Computed values

TlPdTa2O8 in No. 71 / a learned potential, on a structure that the potential relaxed and DFT didn't / volume of the MLFF-optimized structure without DFT optimization 12.26 Å^3/atom / MLIP formation energy (MLIP-relaxed structure, no DFT relaxation) -1.993 eV/atom / MLP-predicted formation energy with respect to competing phases for a structure relaxed by the MLP only, without DFT 114 meV/atom
scandium aluminate in No. 167 / GGA-PBE / net magnetization 0.00 Bohr magnetons per atom
Be2H(NH2)Br2 in No. 5 / HSE06 / calculated lowest direct bandgap 6.60 eV
CPNCl2 in No. 11 / r2SCAN+D4 / net magnetization 0.00 Bohr magnetons per atom